DFT results

[PBEsol] LaMoO4 (I41/amd) (remark: without LO-TO splitting): top zone-centre optical mode = 834 cm⁻¹